DFT results

Ga2O3 (amorphous), reaction Ga-O + H2S → Ga-SH + H-O of one molecule with one Ga-O bond, at one 1.79 Å bond picked for a low transition state and for a low product, with the attacked Ga bonded to 4 O, and the leaving O to 2 Ga at an angle of 103° to the bond, before the molecule comes by r2SCAN+rVV10 (remark: a learned potential made the glass) => attacked-Ga Bader charge 1.90 e, Bader charge on the leaving O atom -1.23 e